Simulation summary

harmonic transition-state theory on RPBE//rev-vdW-DF2 gives the reaction RhCl(CO)2* → Rh(CO)2* + Cl* on Rh(211) precovered with 5.6 Cl per nm² (1.07 nm² cell) (remark: the layer rearranges into a higher form than its reference, and a lower one may exist; no saddle, and the path may rise further; may be too fast, as any rise to the separated fragments isn't counted) a log10 of the forward rate constant in s⁻¹ (200 °C) of 9.5, a log10 of the forward rate constant in s⁻¹ (300 °C) of 10.1 and a log10 of the forward rate constant in s⁻¹ (400 °C) of 10.4.
harmonic transition-state theory on optB88-vdW//rev-vdW-DF2 gives the reaction MoHCp(CO)3* → MoCp(CO)3* + H* on Mo(110) precovered with 11.4 O per nm² (slab cell with a surface area of 1.75 nm²) (remark: the same calculation in rev-vdW-DF2 missed its lab check on clean surfaces' barriers; a bond is so stretched that an adsorbate may be little more than its pieces; it may split as it lands; the layer has a lower arrangement that the search missed; may be too fast, as any rise to the separated fragments isn't counted) a log10 of the forward rate constant in s⁻¹ (200 °C) of 5.7, a log10 of the forward rate constant in s⁻¹ (300 °C) of 7.0 and a log10 of the forward rate constant in s⁻¹ (400 °C) of 7.9.
harmonic transition-state theory on rev-vdW-DF2 predicts that the reaction CH2CHCCCHCHC* + O* → CHCHCCCHCHC* + OH* on the Ir(100) surface (remark: this method missed its lab check on barriers) has a log10 of the forward rate constant in s⁻¹ (200 °C, per site at unit coverages) of 2.5, a log10 of the forward rate constant in s⁻¹ (300 °C, per site at unit coverages) of 4.3, a log10 of the forward rate constant in s⁻¹ (400 °C, per site at unit coverages) of 5.6 and a log10 of the backward rate constant in s⁻¹ (300 °C, per site at unit coverages) of 1.5.
harmonic transition-state theory on rev-vdW-DF2 predicts that the surface reaction CH3CH2I_ads → C2H5_ads + I_ads on Ru(0001) with 4.9 × 10¹⁴ cm⁻² of preadsorbed I (slab cell with a surface area of 1.02 nm²) (remark: this method missed its lab check on clean surfaces' barriers; further bonds break past the saddle) has a log10 of the forward rate constant in s⁻¹ (200 °C) of 10.9, a log10 of the forward rate constant in s⁻¹ (300 °C) of 11.2, a log10 of the forward rate constant in s⁻¹ (400 °C) of 11.4 and a log10 of the backward rate constant in s⁻¹ (300 °C, per site at unit coverages) of 6.3.